DFT results

Ca3In2Al (Cmmm) by DFT-PBEsol (remark: without LO-TO splitting) → highest zone-center phonon 221 cm-1
NZnZr2 (R-3m) by DFT-r2SCAN → lowest optical phonon at the zone centre (negative if imaginary) 124.2 cm⁻¹
AlGaMgO4 (Imma) by DFT-HSE06 → density 4.442 g/cm³, mean distance to the nearest neighbour 1.934 Å, lattice constant a 5.762 Å, lattice constant b 5.838 Å, lattice constant c 8.223 Å, mean distance from Al to its 6 nearest neighbours 1.927 Å
AuInPd (Imma) by DFT-PBEsol → density 11.39 g/cm³, mean distance to the nearest neighbour 2.738 Å, lattice constant a 5.692 Å, lattice constant b 7.270 Å, lattice constant c 5.893 Å, mean distance from the Pd site to its 10 nearest neighbours 2.760 Å
PbPdS4 (C2/m) by DFT (LDA) (remark: doubtful: the gap is so narrow that the bands may be crossed or inverted) → calculated band gap 0.02 eV
S3SeSr4 (P4/mmm), at 0.5 GPa by DFT-r2SCAN (remark: without LO-TO splitting) → highest zone-center phonon 247 cm-1
Zr2S (P63/mmc), -0.75% uniaxial strain along [0001] by DFT-r2SCAN → volume 20.4 Å³/atom
NiO2 (P63mc) by HSE06+D3 → lowest optical phonon at the zone centre (negative if imaginary) 20.91 cm⁻¹
Br3Cs2K (P-3m1) by DFT-PBEsol → elastic constant C13 10.98 GPa, elastic constant C33 18.69 GPa, elastic constant C44 10.48 GPa, Poisson's ratio (Hill average) 0.296, longitudinal speed of sound in a polycrystal 2.465 km/s, transverse speed of sound in a polycrystal 1.327 km/s
AuCu3Pd2 (P4/mmm) by r2SCAN+SOC → volume 13.6 Å³/atom
Cu2La4LiSi4Zn (Imm2) by DFT (LDA) → density of states within about 0.4 eV of the Fermi level 0.614 states/eV per atom
AlO4V (F-43m), -2% biaxial strain in the (001) plane by r2SCAN-L → energy relative to the unstrained cell 4.625 meV/atom, mean in-plane stress, positive in tension -1.475 GPa
Ge3S2Sn2Te3 (Cm), +0.5% uniaxial strain along [100] by DD-r2SCANH → calculated band gap 0.75 eV
Au2Nb (P6/mmm), at 12 GPa by DFT (LDA) → density of states within about 0.2 eV of the Fermi level 0.289 states/eV per atom, mean Fermi velocity 6.633 10⁵ m/s
Fe8Ga (I4/mmm) by DFT-r2SCAN → magnetic moment 2.33 μB/atom
PdPtYZr (F-43m) by vdW-DF2 → bulk modulus 108 GPa